Calculated properties

With r2SCAN, we obtain for a nearest-neighbor H_i–V_Ga pair in cubic gallium antimonide (charge -2, C3v symmetry, local vibrational mode: the highest of 2, mainly a stretch of Sb-H) a single-mode anharmonic fundamental ν01 of 1817 cm-1, a first overtone ν02 (anharmonic) of 3531 cm-1, an anharmonic fundamental wavenumber with deuterium substituted for hydrogen of 1310 cm-1, an anharmonic isotopic frequency ratio ν_H/νD of 1.386 and a relative anharmonic correction to the harmonic frequency of -5.1 %.
With r2SCAN, we obtain for a nearest-neighbor H_i–N_P pair in zinc-blende indium phosphide (F-43m) (charge 0, C3v symmetry, local vibrational mode: the highest of 4, mainly a stretch of N-H) a single-mode anharmonic fundamental ν01 of 2769 cm-1, a first overtone ν02 (anharmonic) of 5205 cm-1, an anharmonic fundamental wavenumber with deuterium substituted for hydrogen of 2083 cm-1, an anharmonic isotopic frequency ratio ν_H/νD of 1.330 and a relative anharmonic correction to the harmonic frequency of -9.3 %.
Calculations on a nearest-neighbor H_i–O_S pair in 2H-molybdenum disulfide (2H polytype, at the measured lattice, charge 0, Cs symmetry, local vibrational mode: the highest of 4, mainly a stretch of O-H) with r2SCAN yield a single-mode anharmonic fundamental ν01 of 3300 cm-1, a first overtone ν02 (anharmonic) of 6305 cm-1, an anharmonic fundamental wavenumber with deuterium substituted for hydrogen of 2456 cm-1, an anharmonic isotopic frequency ratio ν_H/νD of 1.344 and a relative anharmonic correction to the harmonic frequency of -6.9 %.